Computed values

| formula | system | theory | remark | result |
|---|---|---|---|---|
| the fcc Cu(111) / 12 F atoms per nm² / fcc Cu(111) junction | listed from the bottom up, close-packed rows parallel, the two leads aligned | r2SCAN | an idealized interface | mean net Bader charge on interlayer F -0.75 e; minimum F–Cu separation 2.01 Å |
| F at 3.4 atoms per nm² sandwiched by CsCl-type NiAl(110) on either side | layers listed bottom to top, close-packed directions aligned | r2SCAN | an idealized interface | mean net Bader charge on interlayer F -1.03 e; minimum F–Al separation 1.88 Å; minimum F–Ni separation 3.10 Å |
| pair of C40-VSi2(0001) leads joined through 7 × 10¹⁴ atoms cm⁻² of fluorine | layers listed bottom to top, close-packed directions aligned | r2SCAN | an idealized interface; a lower structure may exist | mean net Bader charge on interlayer F -0.81 e; minimum F–Si separation 1.67 Å; minimum F–V separation 1.93 Å |
| L12 Al3Sc(111)/L12 Al3Sc(111) interface with 8.1 × 10¹⁴ F atoms/cm² | layers listed bottom-up, with close-packed rows aligned and the two leads in twin orientation | r2SCAN | an idealized interface; a lower structure may exist | mean net Bader charge on interlayer F -0.88 e; minimum F–Al separation 1.80 Å; minimum F–Sc separation 1.94 Å |
| F at 6.7 atoms per nm² sandwiched by CsCl-type RuSi(110) on either side | layers listed bottom to top, close-packed directions aligned | r2SCAN | an idealized interface; a lower structure may exist | mean net Bader charge on interlayer F -0.89 e; minimum F–Si separation 1.62 Å; minimum F–Ru separation 2.30 Å |